Simulation summary

Crystal & Space group & Case & Functional & Strain component in the direction normal to (001) [%] \\
\hline
ordered PbZr0.5Hf0.5O3 & P4mm, #99 & +1% biaxial strain in the (001) plane & PBE & -0.954 \\